Calculated properties

Formula & Space group & Functional & Result \\
\hline
KHI$_{2}$ & I4/mcm & r²SCANh & calculated direct band gap 4.89 eV; calculated band gap with SOC 4.46 eV; volumetric mass density 3.49 g/cm^3; formation energy ΔE$_{cp}$ relative to the most competing phases 10 meV per atom \\
SrAs & P$\bar{6}$2m & r²SCAN+rVV10 & calculated direct band gap 1.11 eV \\
ScZrV$_{2}$O$_{6}$ & R3 & HSE & calculated direct band gap 1.07 eV \\
NaCoPtO$_{4}$ & Imma & HSE & calculated direct band gap 3.65 eV \\
AgScV$_{2}$Te$_{4}$ & Pmna & HSE & calculated direct band gap 1.24 eV \\
indium oxybromide & I4/m & r²SCAN+rVV10 & calculated direct band gap 2.10 eV \\
AlZrV2O6 & R3 & HSE & calculated direct band gap 1.82 eV \\
Ac3RhO7 & Cmcm & HSE & calculated direct band gap 1.29 eV; calculated band gap with SOC 1.11 eV \\